DFT results

Experiment gives InAs (F-43m) a shear modulus of 28 GPa and a Young's modulus of 74 GPa. 2H-InAs was studied in GFN1-xTB (tight binding), where its G_Hill equals 14.66 GPa, its Hill-averaged Young's modulus equals 40.26 GPa, its elastic stiffness constant C11 equals 73.54 GPa, its elastic stiffness constant C12 equals 44.44 GPa, its elastic stiffness constant C13 equals 37.83 GPa and its elastic stiffness constant C33 equals 90.80 GPa.

tetragonal BaO2 was studied in MACE-MPA-0 (machine-learned potential), where its G_Hill equals 39.15 GPa, its Hill-averaged Young's modulus equals 101.6 GPa, its elastic stiffness constant C11 equals 136.1 GPa, its elastic stiffness constant C12 equals 60.32 GPa, its elastic stiffness constant C13 equals 52.53 GPa and its elastic stiffness constant C33 equals 151.8 GPa.

Ca2TiGeO6 in #146 was studied in MACE-MPA-0 (machine-learned potential), where its G_Hill equals 58.24 GPa, its Hill-averaged Young's modulus equals 152.8 GPa, its elastic stiffness constant C11 equals 258.7 GPa, its elastic stiffness constant C12 equals 120.0 GPa, its elastic stiffness constant C13 equals 67.38 GPa and its elastic stiffness constant C33 equals 209.0 GPa.

HfSiC2 in #186 was studied in MACE-MPA-0 (machine-learned potential) (remark: doubtful: it relaxed to a cell whose proportions differ from the given one's by over 8%), where its G_Hill equals 49.78 GPa, its Hill-averaged Young's modulus equals 134.8 GPa, its elastic stiffness constant C11 equals 250.6 GPa, its elastic stiffness constant C12 equals 161.1 GPa, its elastic stiffness constant C13 equals 95.88 GPa and its elastic stiffness constant C33 equals 207.7 GPa.